Simulation summary

* a-WO3 (4.1 OH/nm², model of W native oxide) vs. a-SiO2 (4.1 OH/nm²), initial uptake of MoOCl4 with no inhibitor, precursor pressure at the surface 10 Pa: transition-state theory on ωB97M-V//r²SCAN+rVV10 (no better than guessing on published processes) (remark: r2SCAN+rVV10 missed its lab check on sticking probabilities; first steps on ideal surfaces, not a film's selectivity; one patch of a glass that a learned potential made; the slab has a lower form; this approach missed its lab check on selectivity; uptake on oxidised W may be too low) log10 of the uptake rate on oxidised W over that on SiO2 (250 °C) -1.8, log10 of the uptake rate on oxidised W over that on SiO2 (400 °C) -1.2, log10 of the uptake rate on oxidised W over that on SiO2 (550 °C) -0.7